## SiCl4 adsorbed on Si-terminated C54-TiSi2(111) precovered with 3.3 (Cp) per nm², supercell area of 1.82 nm²
rev-vdW-DF2 results
longest Cl-Si bond length in the adsorbate: 2.04 Å

## SiHCl₃* on Si-terminated NbSi₂(10-12) precovered by CH₃* at 7.8 nm⁻², supercell area of 1.53 nm²
rev-vdW-DF2 results
remark: the surface itself rearranges; may include a further rebuilding of the surface
longest Cl-Si bond length in the adsorbate: 2.05 Å
Si–H bond length in the adsorbate: 1.48 Å

## SiCl4 adsorbed on Si-terminated tetragonal MoSi2(112) precovered with 3.6 (Cp) per nm², supercell area of 1.65 nm²
rev-vdW-DF2 results
remark: the search may have missed a lower arrangement of the layer
longest Cl-Si bond length in the adsorbate: 2.04 Å